First-principles data

compound  theory  remark  result
R-3m CuGaO2(11-20) on P63/mmc WSe2(0001)  r²SCAN+rVV10 with HSE06 band edges  -  barrier height for holes going from CuGaO<sub>2</sub> to WSe<sub>2</sub> -0.117 eV; barrier height for electrons going from WSe<sub>2</sub> to CuGaO<sub>2</sub> 0.908 eV
MgSe(100) covered by Gd<sub>3</sub>BiO<sub>3</sub>(100)  r²SCAN+rVV10 with HSE06 band edges  4f levels left out  barrier height for holes going from Gd<sub>3</sub>BiO<sub>3</sub> to MgSe 2.82 eV; barrier height for electrons going from MgSe to Gd<sub>3</sub>BiO<sub>3</sub> 0.903 eV
tetragonal HfO<sub>2</sub>(001) covered by ZnSiN<sub>2</sub>(010)  r²SCAN+rVV10 with HSE06 band edges  -  barrier height for holes going from ZnSiN<sub>2</sub> to HfO<sub>2</sub> 1.57 eV; barrier height for electrons going from HfO<sub>2</sub> to ZnSiN<sub>2</sub> 0.148 eV
InGaZnO<sub>4</sub>(11-20) covered by ScVO<sub>4</sub>(101)  r²SCAN+rVV10 with HSE06 band edges  -  barrier height for holes going from ScVO<sub>4</sub> to InGaZnO<sub>4</sub> -1.07 eV; barrier height for electrons going from InGaZnO<sub>4</sub> to ScVO<sub>4</sub> 0.0789 eV
SnO<sub>2</sub>(100) covered by CsCl(110)  r²SCAN+rVV10 with HSE06 band edges  -  barrier height for holes going from CsCl to SnO<sub>2</sub> -0.0498 eV; barrier height for electrons going from SnO<sub>2</sub> to CsCl 3.69 eV
SrF<sub>2</sub>(111) covered by Ag<sub>3</sub>PSe<sub>4</sub>(010)  r²SCAN+rVV10 with HSE06 band edges  -  barrier height for holes going from Ag<sub>3</sub>PSe<sub>4</sub> to SrF<sub>2</sub> 4.08 eV; barrier height for electrons going from SrF<sub>2</sub> to Ag<sub>3</sub>PSe<sub>4</sub> -3.66 eV
Fm-3m AgBr(100) on Im-3 IrP3(100)  r²SCAN+rVV10 with HSE06 band edges  -  barrier height for holes going from AgBr to IrP<sub>3</sub> -1.68 eV; barrier height for electrons going from IrP<sub>3</sub> to AgBr -0.434 eV
MgBe<sub>2</sub>N<sub>2</sub>(0001) covered by ferroelectric orthorhombic HfO<sub>2</sub>(210)  r²SCAN+rVV10 with HSE06 band edges  -  barrier height for holes going from HfO<sub>2</sub> to MgBe<sub>2</sub>N<sub>2</sub> -2.33 eV; barrier height for electrons going from MgBe<sub>2</sub>N<sub>2</sub> to HfO<sub>2</sub> -1.71 eV
CdSnAs<sub>2</sub>(110) covered by BaAgP(10-12)  r²SCAN+rVV10 with HSE06 band edges  -  barrier height for holes going from BaAgP to CdSnAs<sub>2</sub> 0.110 eV; barrier height for electrons going from CdSnAs<sub>2</sub> to BaAgP 0.653 eV
Fm-3m RbCl(110) on Pnma LaGaO3(100)  r²SCAN+rVV10 with HSE06 band edges  -  barrier height for holes going from RbCl to LaGaO<sub>3</sub> -0.938 eV; barrier height for electrons going from LaGaO<sub>3</sub> to RbCl -0.150 eV
KH(110) covered by AgAuF<sub>4</sub>(110), coincidence cell 2  r²SCAN+rVV10 with HSE06 band edges  -  barrier height for holes going from AgAuF<sub>4</sub> to KH -1.43 eV; barrier height for electrons going from KH to AgAuF<sub>4</sub> -3.64 eV
Sb<sub>2</sub>Te<sub>3</sub>(0001) covered by Mg<sub>2</sub>Si(111)  r²SCAN+rVV10 with HSE06 band edges  -  barrier height for holes going from Mg<sub>2</sub>Si to Sb<sub>2</sub>Te<sub>3</sub> 0.556 eV; barrier height for electrons going from Sb<sub>2</sub>Te<sub>3</sub> to Mg<sub>2</sub>Si 0.882 eV
R-3m RbLuS2(10-11) on Pmn21 Cu3AsS4(110)  r²SCAN+rVV10 with HSE06 band edges  -  barrier height for holes going from RbLuS<sub>2</sub> to Cu<sub>3</sub>AsS<sub>4</sub> -0.690 eV; barrier height for electrons going from Cu<sub>3</sub>AsS<sub>4</sub> to RbLuS<sub>2</sub> 1.57 eV
PbI<sub>2</sub>(0001) [4H polytype] covered by cubic GaN(110)  r²SCAN+rVV10 with HSE06 band edges  -  barrier height for holes going from GaN to PbI<sub>2</sub> 0.159 eV; barrier height for electrons going from PbI<sub>2</sub> to GaN 0.964 eV
I-4 ZnIn2Se4(100) on Fd-3m Ge(100)  r²SCAN+rVV10 with HSE06 band edges  -  barrier height for holes going from ZnIn<sub>2</sub>Se<sub>4</sub> to Ge -1.39 eV; barrier height for electrons going from Ge to ZnIn<sub>2</sub>Se<sub>4</sub> -0.249 eV
P63mc MgTe(10-10) on P63/mmc MoSe2(0001), fit 2  r²SCAN+rVV10 with HSE06 band edges  -  barrier height for holes going from MgTe to MoSe<sub>2</sub> -0.428 eV; barrier height for electrons going from MoSe<sub>2</sub> to MgTe 1.28 eV
Ba<sub>5</sub>Ta<sub>4</sub>O<sub>15</sub>(0001) covered by Si(111)  r²SCAN+rVV10 with HSE06 band edges  -  barrier height for holes going from Si to Ba<sub>5</sub>Ta<sub>4</sub>O<sub>15</sub> 0.944 eV; barrier height for electrons going from Ba<sub>5</sub>Ta<sub>4</sub>O<sub>15</sub> to Si -2.29 eV
Na<sub>2</sub>Te(110) covered by Y<sub>2</sub>O<sub>3</sub>(110)  r²SCAN+rVV10 with HSE06 band edges  -  barrier height for holes going from Y<sub>2</sub>O<sub>3</sub> to Na<sub>2</sub>Te -2.06 eV; barrier height for electrons going from Na<sub>2</sub>Te to Y<sub>2</sub>O<sub>3</sub> 0.901 eV
CaWO<sub>4</sub>(001) covered by Sr<sub>3</sub>GeO(010)  r²SCAN+rVV10 with HSE06 band edges  -  barrier height for holes going from Sr<sub>3</sub>GeO to CaWO<sub>4</sub> 5.24 eV; barrier height for electrons going from CaWO<sub>4</sub> to Sr<sub>3</sub>GeO 0.312 eV
monoclinic Ga<sub>2</sub>O<sub>3</sub>(100) covered by LiAlGe(100), coincidence cell 2  r²SCAN+rVV10 with HSE06 band edges  -  barrier height for holes going from LiAlGe to Ga<sub>2</sub>O<sub>3</sub> 4.13 eV; barrier height for electrons going from Ga<sub>2</sub>O<sub>3</sub> to LiAlGe 0.289 eV
Cu<sub>3</sub>NbSe<sub>4</sub>(100) covered by RuS<sub>2</sub>(100)  r²SCAN+rVV10 with HSE06 band edges  -  barrier height for holes going from RuS<sub>2</sub> to Cu<sub>3</sub>NbSe<sub>4</sub> -0.0423 eV; barrier height for electrons going from Cu<sub>3</sub>NbSe<sub>4</sub> to RuS<sub>2</sub> -0.442 eV
RbErO<sub>2</sub>(0001) covered by NaErS<sub>2</sub>(0001), coincidence cell 2  r²SCAN+rVV10 with HSE06 band edges  4f levels left out  barrier height for holes going from NaErS<sub>2</sub> to RbErO<sub>2</sub> 0.582 eV; barrier height for electrons going from RbErO<sub>2</sub> to NaErS<sub>2</sub> -1.37 eV
magnesium germanium arsenide (110) on a potassium hexachloroplatinate (100) substrate  r²SCAN+rVV10 with HSE06 band edges  -  barrier height for holes going from MgGeAs<sub>2</sub> to K<sub>2</sub>PtCl<sub>6</sub> 2.52 eV; barrier height for electrons going from K<sub>2</sub>PtCl<sub>6</sub> to MgGeAs<sub>2</sub> 1.11 eV
InP(110) covered by Sc<sub>2</sub>S<sub>3</sub>(001)  r²SCAN+rVV10 with HSE06 band edges  -  barrier height for holes going from Sc<sub>2</sub>S<sub>3</sub> to InP -0.646 eV; barrier height for electrons going from InP to Sc<sub>2</sub>S<sub>3</sub> -0.0965 eV